DFT results

C adatom on Ir(111) precovered with 9.7 O atoms per nm² (surface cell area 1.03 nm²) was studied in RPBE//rev-vdW-DF2 (remark: the same calculation in rev-vdW-DF2 missed its lab check on clean surfaces; the layer rearranges into a higher form than its reference, and a lower one may exist; the search may have missed a lower arrangement of the layer), where its energy of formation from CH4(g) and H2(g) equals 3.48 eV and its shift in adsorption energy vs. the clean surface (positive if weaker) equals 1.74 eV.

The recoil ejection of N from the surface of initially bare TiN(100), then modified (added O: 8.4 per nm²) (kick along the outward normal to the N atom, which has 3 N-Ti bonds to the surface and lies 2.26 Å below the highest atom, 0.71 nm² cell at 0 K) was studied in r2SCAN+rVV10 on r2SCAN geometries (remark: not checked against measurements), where its unrelaxed removal energy of neutral N (all atoms fixed) equals 7.58 eV.